1. reaction Rh(CH2CHCHCH2)(Cp)* → Rh(cyclo[CCHCHCHCH])(CH2CHCHCH2)* + H* on Rh(100): RPBE//rev-vdW-DF2 (remark: an adsorbate's ring lies on the surface, and has nearly left its metal; it probably has a faster way to split) E_a from the adsorbed reactant 0.52 eV
2. the reaction N2H4* → 2 NH2* on Ru(10-15) precovered with 2.2 tmm per nm², 1.35 nm² cell, tmm: trimethylenemethane: rev-vdW-DF2 (remark: this method missed its lab check on clean surfaces' barriers; the layer rearranges into a lower form than its reference; the layer has a lower arrangement that the search missed; counts from the reactant's rearranged layer; the search may have missed a lower arrangement of the layer) E_a from the adsorbed reactant 0.49 eV